DFT results

transition state of the gas-phase ligand exchange Pt(acac)2 + BCl3 → Pt(acac)Cl + BCl2OC(CH3)(CHC(CH3)(O)), singlet path, step 2 of 2; acac: acetylacetonate by ωB97X-D3(BJ) → B-O distance (bond that the reaction forms) 1.37 Å, B-O Mayer bond order (bond that the reaction forms) 1.27